Computed values

EuH2 (Pnma), +1.5% biaxial strain in the (001) plane, other dimensions held by DFT (PBEsol) => average nearest-neighbor distance 2.359 angstrom, minimum distance from H to its nearest neighbors 2.301 angstrom, distance from H to its farthest first-shell neighbor 2.927 angstrom
VNbTi2Si8 (No. 21), +2.25% shear, axes [010] and [100] by DFT (PBEsol) => average nearest-neighbor distance 2.498 angstrom, minimum distance from Ti to its nearest neighbors 2.525 angstrom, distance from Ti to its farthest first-shell neighbor 2.779 angstrom
InGa5N6 (Cm), +2% biaxial strain in the (001) plane, other dimensions held by DFT (PBE) => average nearest-neighbor distance 2.001 angstrom, minimum distance from N to its nearest neighbors 1.956 angstrom, distance from N to its farthest first-shell neighbor 2.176 angstrom
V2TaMoP4 (P-6m2), -3% biaxial strain in the (0001) plane, other dimensions held by DFT (PBE) => average nearest-neighbor distance 2.382 angstrom, minimum distance from Mo to its nearest neighbors 2.425 angstrom, distance from Mo to its farthest first-shell neighbor 2.427 angstrom
Ti3HfO8 (No. 12), +3.6% (001) biaxial strain, out-of-plane dimension fixed by DFT (PBE) => average nearest-neighbor distance 2.023 angstrom, minimum distance from Ti to its nearest neighbors 1.999 angstrom, distance from Ti to its farthest first-shell neighbor 2.106 angstrom
rock-salt AgCl (Fm-3m), +3.38% shear strain between [110] and [001] by DFT (PBE) => average nearest-neighbor distance 2.805 angstrom, minimum distance from Cl to its nearest neighbors 2.805 angstrom, distance from Cl to its farthest first-shell neighbor 2.805 angstrom
hcp Cu (No. 194), +2.4% (11-20) biaxial strain, out-of-plane dimension fixed by DFT (PBEsol) => average nearest-neighbor distance 2.524 angstrom, minimum distance from Cu to its nearest neighbors 2.524 angstrom, distance from Cu to its farthest first-shell neighbor 2.575 angstrom
TiSrO3 (No. 221), keeping the SrZrO3 lattice by DFT (PBEsol) => average nearest-neighbor distance 2.238 angstrom, mean distance between the titanium site and the 6 closest atoms 2.067 angstrom
wurtzite CdO (No. 186), +3% (11-20) biaxial strain, out-of-plane dimension fixed by DFT (PBEsol) => average nearest-neighbor distance 2.237 angstrom, minimum distance from Cd to its nearest neighbors 2.237 angstrom, distance from Cd to its farthest first-shell neighbor 2.251 angstrom
SnSi2Ge3 (No. 9), +1.5% (001) biaxial strain, out-of-plane dimension fixed by r2SCAN meta-GGA => average nearest-neighbor distance 2.456 angstrom, minimum distance from Sn to its nearest neighbors 2.614 angstrom, distance from Sn to its farthest first-shell neighbor 2.661 angstrom
InTi2CN2 (No. 8), uniaxial ε_[100] = +2%, ε_⊥ = 0 by DFT (PBE) => average nearest-neighbor distance 2.152 angstrom, minimum distance from C to its nearest neighbors 2.064 angstrom, distance from C to its farthest first-shell neighbor 2.312 angstrom
InSc2Y3N6 (No. 8), +1.5% shear, axes [100] and [010] by DFT (PBEsol) => average nearest-neighbor distance 2.291 angstrom, minimum distance from N to its nearest neighbors 2.256 angstrom, distance from N to its farthest first-shell neighbor 2.438 angstrom
AlBiO3 (No. 99), keeping the BiRuO3 lattice by rev-vdW-DF2 => average nearest-neighbor distance 2.047 angstrom, mean distance between the aluminum site and the 6 closest atoms 2.009 angstrom
GaS (No. 186), +2.25% shear, axes [1-100] and [11-20] by PBE+D3(BJ) => average nearest-neighbor distance 2.335 angstrom, minimum distance from S to its nearest neighbors 2.334 angstrom, distance from S to its farthest first-shell neighbor 2.348 angstrom
PtZrAs2Br2 (No. 6), keeping the ZrPtP2Br2 lattice by rVV10 => average nearest-neighbor distance 2.610 angstrom, d_avg (As site to first-shell neighbours) 2.584 angstrom
VIr2RuO8 (No. 35), keeping the RuIr2NbO8 lattice by DFT (PBEsol) => average nearest-neighbor distance 1.959 angstrom, mean distance between the vanadium site and the 6 closest atoms 1.944 angstrom
Sn2Pt2S7Se (P3m1), -2.25% biaxial strain in the (0001) plane, other dimensions held by PBE+D3(BJ) => average nearest-neighbor distance 2.476 angstrom, minimum distance from Sn to its nearest neighbors 2.548 angstrom, distance from Sn to its farthest first-shell neighbor 2.650 angstrom
schreibersite (Fe3P), uniaxial ε_[001] = +1%, ε_⊥ = 0 by DFT (PBEsol) => average nearest-neighbor distance 2.239 angstrom, minimum distance from Fe to its nearest neighbors 2.217 angstrom, distance from Fe to its farthest first-shell neighbor 2.903 angstrom
CrCuKN2 (No. 115), keeping the KCuWN2 lattice by DFT (PBEsol) => average nearest-neighbor distance 2.189 angstrom, mean distance between the chromium site and the 4 closest atoms 2.012 angstrom
CdTm (No. 221), keeping the TmZn lattice by DFT-LDA => average nearest-neighbor distance 2.982 angstrom, mean distance between the cadmium site and the 8 closest atoms 2.982 angstrom
γ′-Fe4C (Pm-3m), +3% biaxial strain in the (001) plane, other dimensions held by DFT (PBE) => average nearest-neighbor distance 2.066 angstrom, minimum distance from Fe to its nearest neighbors 1.880 angstrom, distance from Fe to its farthest first-shell neighbor 2.739 angstrom
PbBa2O4 (No. 55), keeping the Sr2PbO4 lattice by r2SCAN meta-GGA => average nearest-neighbor distance 2.254 angstrom, mean distance between the barium site and the 7 closest atoms 2.624 angstrom
SnAuLa (No. 186), keeping the LaAuGe lattice by r2SCAN meta-GGA => average nearest-neighbor distance 2.801 angstrom, mean distance between the tin site and the 3 closest atoms 2.642 angstrom
ZrSi2O6 (No. 21), +4.5% shear, axes [001] and [100] by DFT (PBE) => average nearest-neighbor distance 1.667 angstrom, minimum distance from Si to its nearest neighbors 1.625 angstrom, distance from Si to its farthest first-shell neighbor 1.634 angstrom